Calculated properties

Formula & System & Functional & Remark & Electric quadrupole coupling constant C_Q of the O-17 nucleus [MHz] & η (EFG) \\
\hline
amorphous InGaZnO4 (cooled at 270 K/ps) & O atom (bonded to 2 Ga and 1 Zn at 1.81 to 1.94 Å), defect-free, quenched sample 6 & r2SCAN & such values missed their lab check; a learned potential made the glass & 4.17 & 0.56 \\